Computed values

Compound; Symmetry; System; Method; Remark; Result
CH2C(CH2)CH2O on Ru(10-11); -; -; optB88-vdW//rev-vdW-DF2; the same calculation in rev-vdW-DF2 missed its lab check; energy of formation from CH4(g), H2O(g) and H2(g) 2.46 eV
4H-SiC; P6_3mc; Ti substituting for C (Ti(C)), 4H polytype, hexagonal (h) C site, charge +2, Ti relaxed off the site, like an interstitial beside a vacancy, no free-carrier scattering, 1e20 defects/cm³; HSE06 (partly with r²SCAN force constants) + T-matrix and Boltzmann transport; "the same calculation in r2SCAN missed its lab check on dopants that give free carriers; the defect's scattering is probably a little low; from a small supercell, whose images affect the defect strongly"; "κ_lat perpendicular to c at room temperature 170 W/(m K); c-axis lattice thermal conductivity κ_L at room temperature 156 W/(m K)"
bare amorphous InGaZnO4; -; reaction MoO2Cl2 → MoO2Cl* + Cl* (dissociative adsorption), 1.16 nm² cell; r²SCAN+rVV10; "one patch of a glass that a learned potential made; so low a frequency is only rough"; lower bound for the imaginary frequency ν‡ at the saddle point 70 cm^-1
C6H9NO6(aq) ⇌ H⁺(aq) + C6H8NO6⁻(aq); -; ligand, in any protonation state: nitrilotriacetate; LC-ωPBE-D3(BJ)/SMD//B3LYP-D4 with no outer waters and a literature proton hydration energy; "the same calculation in ωB97M-V/SMD missed its lab check; the method's mean absolute error on like measurements is 3.8 log units"; pK_a at 25 °C 3.7
gas-phase electron-impact dissociative ionization CHClI2 + e⁻ → H⁺ + CClI2 + 2e⁻; -; -; B2GP-PLYP-D3(BJ)//ωB97X-D3(BJ); this method's mean absolute error is over its lab check's limit; E_th (thermochemical, 0 K) 17.38 eV
monoclinic (P21/c) Hf0.5Zr0.5O2 with Gd on 12.5% of the cation sites and compensating vacancies on 3.12% of the O sites; -; clamped to the polar phase's (111) plane at +2% biaxial strain, in its own lowest orientation, one quasi-random Hf14Zr14Gd4O62 cell; r²SCAN+rVV10; -; "Gd effective coordination number 6.7; d_mean(Gd), bond length 2.312 angstrom; Hf effective coordination number 6.5; d_mean(Hf), bond length 2.117 angstrom; Zr effective coordination number 6.5; d_mean(Zr), bond length 2.135 angstrom"
amorphous Al2O3 with 7.2 OH per nm²; -; "reaction [CH3O3S]* + MoO2Cl2 → Cl* + [CH3O3S]MoO2Cl at a full inhibitor layer of methanesulfonic acid (bound by MeSO3H + OH* → CH3SO3* + H2O; 3.6 per nm²), less one molecule per cell,, 1.11 nm² cell, gas at 10 Pa"; transition-state theory on r²SCAN+rVV10; "not checked against measurements; one patch of a glass that a learned potential made; the slab has a lower form; with estimated vibrations"; "log10 of the prefactor of the reaction from the adsorbed state in s⁻¹ at 400 °C 13.2; log10 k_fwd (k_fwd in s⁻¹, adsorbed reactant) at 400 °C -1.0"
SiH4(ads) on bare monoclinic-phase ZrO2(001); -; coverage 0.93 per nm², reacted: split into SiH3 (on O and Zr) and H (on Zr), 1 Si-H bond opened; HSE06-D3//r²SCAN+rVV10; "not checked against measurements; the surface is metastable, as it has a lower form; other products may be lower"; energy change on reactive adsorption of the gas-phase molecule (negative if exothermic) -2.05 eV
gas-phase reaction BCl2(OiPr) → BCl2 + OiPr; -; -; a collision-limit estimate on PBE0-D3(BJ); not checked against measurements; "upper bound on log10(k∞/s⁻¹) at 200 °C -41.4; upper bound on log10(k∞/s⁻¹) at 300 °C -30.8; upper bound on log10(k∞/s⁻¹) at 400 °C -23.3"
MoH2Cp2 adsorbed on Mo(111); -; -; r²SCAN+rVV10//rev-vdW-DF2; "the same calculation in rev-vdW-DF2 missed its lab check; some starts fell apart, so it may be short-lived"; "adsorbate binding energy (negative = attractive) -4.16 eV; formation energy relative to Mo(s), CH4(g) and H2(g) 9.02 eV"
AlH3F on the Al/Ir-terminated (110) surface of IrAl; -; -; rev-vdW-DF2; -; "shortest adsorbate-to-substrate Al–Ir bond distance 2.55 angstrom; nearest-neighbour distance from adsorbate Al to surface Al 2.78 angstrom; shortest adsorbate-to-substrate F–Al bond distance 1.91 angstrom; shortest adsorbate-to-substrate H–Ir bond distance 1.64 angstrom; intra-adsorbate Al–F bond length 1.81 angstrom; longest intra-adsorbate Al-H bond length 2.01 angstrom"
initially clean Al(110) after adsorption of 17.8 Cl atoms per nm²; -; removal of one surface atom as AlCl(g), 0.90 nm² cell; r²SCAN+rVV10; "not checked against measurements; a rebuilt layer, which a real surface needn't reach; an upper bound"; energy cost of removal at the easiest site found, with any ligands abstracted from the surface 2.79 eV